* Cd8SeS3Te4 [Pm, #6], at a pressure of 1 GPa: mBEEF calculated minimum direct energy gap 0.615 eV
* Cd2SO4 [P2/c, #13]: HSEsol calculated minimum direct energy gap 3.454 eV
* Hf3ZrO8 [P-4m2, #115]: HSE06@PBE calculated minimum direct energy gap 6.437 eV
* delafossite LaCuO2 [R-3m, #166], +1.5% (11-20) biaxial strain: r2SCAN0 calculated minimum direct energy gap 5.093 eV